Computed values

We ran HSE06 ΔSCF on r2SCAN+rVV10 geometries on a Cl atom (in Cl3Si; bonded to Si, and to Ga of the surface) of reacted SiCl4 (split into Cl3Si (on Ga and N) and Cl (on Ga)) on GaN(10-10) (clean surface) (at a coverage of 1.01/nm²) (remark: not checked against measurements; other products may be lower) and found that its Cl 2p3/2 BE shift (reference: Cl attached to Si in SiCl₄ vapor) is -1.32 eV. When an H atom (of a hydroxyl; nearest O at 0.975 and 2.03 Å; its O has Zn at 2.20 Å (which has 5 O), In at 2.25 Å (6 O), In at 2.32 Å (5 O), In at 2.46 Å (6 O)) at interstitial H (charge +1; as a hydroxyl; nearest metals Zn at 2.6 Å, In at 2.6 Å, In at 2.7 Å, In at 2.7 Å and In at 2.8 Å) in amorphous multicomponent oxide with In, Ga and Zn cations in a mole ratio of 5:1:3 is calculated with r2SCAN (remark: such values missed their lab check, which had only other elements; a learned potential made the glass), the ²H NMR quadrupolar coupling parameter C_Q is 0.263 MHz and the electric field gradient asymmetry parameter is 0.01. When P diffusion along the coincidence interface of Ru(0001) with O-terminated α-quartz SiO2(0001) (matched at 13:4 surface cells, rotated by 13.9°, SiO2 strained by -0.9% and -0.9%) is calculated with RPBE (remark: the same calculation in r2SCAN missed its lab check; an idealized interface), the Q along [2-1-10] (formation + migration) is 2.59 eV, the Q along [01-10] (formation + migration) is 2.59 eV, the change in diffusion activation energy from bulk to boundary (direction of lowest activation energy) is -0.76 eV and the Q_gb − Q_v + E_seg (minimum over directions, E_seg < 0 for segregation) is -2.62 eV. When Ru substituting for one Al atom in the outermost atomic layer of Al-terminated NiAl(100) is calculated with RPBE on rescaled rev-vdW-DF2 geometries (remark: the same calculation in rev-vdW-DF2 missed its lab check on pure metals), the energy of segregation from the corresponding site 5.7 Å deep to this site (negative if favorable) is -1.27 eV. When a freestanding 0.61-nm-diameter nanowire oriented along the [2-1-10] direction of titanium (P6₃/mmc, #194) (5 atoms per unit cell) is calculated with r2SCAN (remark: not checked against measurements; partly reconstructed from the ideal cut; magnetic here, unlike the bulk, perhaps spuriously), the per-atom excess energy E_exc vs. bulk (0 K) is 1.520 eV atom⁻¹ and the energy relative to bulk, normalised to the nominal surface area (T = 0 K) is 2.15 J/m^2. When the aqueous cleavage of the Si-Si bond of SiH2(SiH3)-SiH3 (a cluster model of silicon) by OH⁻ (4 further explicit waters, etchant at 1 mol/L, associative path) is calculated with r2SCAN-D4/SMD//B3LYP-D4 (remark: this method missed its lab check), the G_rel of the reactant complex (RC) at 25 °C, with the infinitely separated reactants set to zero is 26.3 kJ/mol, the ΔG of TS1 for Si-O bond formation at 25 °C with respect to the separate reactants is 48.3 kJ/mol, the G_rel of the 1st intermediate (adduct, T = 25 °C, referenced to separated reactants) is 37.0 kJ/mol, the Gibbs free energy of TS2 (Si–Si bond cleavage) relative to the separated reactants at 25 °C is 62.5 kJ/mol, the ΔG(separated reactants → Int2) at 25 °C, with the bond cleaved and a new substituent on the central atom is 39.8 kJ/mol and the TS3 free energy referenced to the free reactants (H transfer, 25 °C) is 34.7 kJ/mol. When a wurtzite Al₀.₆₇Sc₀.₃₃N(0001) capacitor with short-circuited Pt(111) electrodes (8 cation planes thick, ordered alloy with zigzag chains of the rarer cation, fcc Pt strained to fit the film, abrupt single-domain model, polarized from bottom to top, with one added H atom in the layer of cation plane 5 from the bottom, one per 55 Å², neutral cell, planes counted from the interface that the polarization points away from) is calculated with r2SCAN+rVV10 (remark: not checked against measurements), the change in band position relative to the Fermi level in cation plane 7 on introducing the defect is -0.38 eV and the change in band position relative to the Fermi level in cation plane 8 on introducing the defect is -0.17 eV. We ran r2SCAN on a Zn atom (neighbours O at 1.89, 1.94 and 2.07 Å; H at 1.66 Å; nearest metal Zn at 2.73 Å; 1.66 Å from the defect) at an O vacancy holding one H (charge +1; as H on metal; the missing O was bonded to 4 Zn; nearest metals Zn at 1.9 Å, Zn at 2.0 Å, Zn at 2.0 Å, Zn at 2.4 Å and Zn at 3.1 Å) in amorphous Ga-Zn oxide (Ga:Zn = 1:5) (remark: not checked against measurements; a learned potential made the glass; without the cell's charged background, about 0.2 eV higher per unit of positive charge; with the core hole its sign may differ) and found that its Zn 1s BE shift (initial state only) vs. mean Zn BE of the defect-free film is 0.75 eV and its initial-state ΔBE(Zn 1s) vs. the same atom without the defect is 0.75 eV. We ran LAK on r2SCAN geometries on an O atom (bonded to 1 In and 3 Zn; 3.44 Å from the defect) at an O vacancy (charge +2; the missing O was bonded to 3 In and 1 Zn; nearest metals In at 2.2 Å, Zn at 2.4 Å, In at 2.4 Å, In at 2.5 Å and Zn at 2.8 Å) in amorphous multicomponent oxide with In, Ga and Zn cations in a mole ratio of 2:1:3 (remark: such values missed their lab check; a learned potential made the glass) and found that its ¹⁷O quadrupole coupling constant (C_Q) is 2.05 MHz. We ran RPBE on interstitial S in Co (Fm-3m) (ferromagnetic, most stable site, S next to 6 Co, S taken from S2 gas) (remark: not checked against measurements) and found that its dissolution energy neglecting zero-point vibrations is 1.39 eV and its ZPE-corrected solution energy is 1.45 eV. When Na on Al's site in wurtzite AlN (P63mc) (charge +2, spin 1, about C3v symmetry, nucleus: N with 3 Al at 1.89 to 1.92 Å and 1 Na at 2.21 Å, with the most spin, mean of 3 alike) is calculated with DD-PBE0 on HSE06 geometries (remark: the ground state is unsure; may be spin-contaminated), the ¹⁴N Fermi contact hyperfine constant is 9.55 MHz, the ¹⁴N anisotropic hyperfine constant b (A∥ = a + 2b) is 18.1 MHz, the C_Q(¹⁴N) is 5.68 MHz and the integrated spin magnetization in the atom's Voronoi volume is 0.772 electrons. We ran rev-vdW-DF2 on the reaction Hf(NH3)CpCl3* → Hf(NH2)CpCl3* + H* on Hf/N-terminated HfN(100) (remark: this method puts whole depositions too far uphill; an adsorbate's ring lies on the surface, and has nearly left its metal) and found that its energy of reaction with all species adsorbed separately is -0.60 eV. When an O atom (bonded to 3 Ga at 1.84 to 1.99 Å) (the lower in coupling of 2 such) in glassy Ga₂O₃ (quenched sample no. 8, free of defects) is calculated with r2SCAN with semicore states (remark: such values missed their lab check; a learned potential made the glass), the ¹⁷O quadrupole coupling constant (C_Q) is 5.00 MHz. When a free-standing 1.14 nm thick (110) film of TiSi2 (Cmcm) (20 atomic layers, both faces Si-terminated and cut 0.40 Å above the next Si layer, 300 K, current along [1-10]) is calculated with RPBE on rescaled r2SCAN geometries (remark: not checked against measurements), the width-normalized ballistic conductance is 3.66 G₀/nm, the ballistic conductance per unit cross-sectional area is 0.247 ×10¹⁵ S/m², the bulk-normalized ballistic conductance per area is 1.04 and the conductivity ratio σ/σ_bulk assuming equal, constant relaxation times is 0.671. When the reaction Si2H6* → 2 SiH3* on Ru/Si-terminated CsCl-type RuSi(110) precovered with 3.1 PF3 per nm² (0.97 nm² surface supercell) is calculated with harmonic transition-state theory on rev-vdW-DF2 (remark: this method missed its lab check on clean surfaces' barriers; the barrier may be too low, as DFT didn't follow the whole path), the log10 of the backward rate constant in site⁻¹ s⁻¹ at 300 °C and unit coverages is 1.0 and the log10 of the reactive sticking probability at 300 °C, assuming no blocking by the layer is 0.0. When RhF6 adsorbed on Rh(111) precovered with 23.8 B per nm² (1.01 nm² cell) is calculated with optB88-vdW//rev-vdW-DF2 (remark: the same calculation in rev-vdW-DF2 missed its lab check on clean surfaces; the surface itself rearranges; the layer rearranges into a lower form than its reference; an adsorbed state may be short-lived; the layer has a lower arrangement that the search missed), the adsorption energy ΔE_ads (exothermic negative) is -7.50 eV.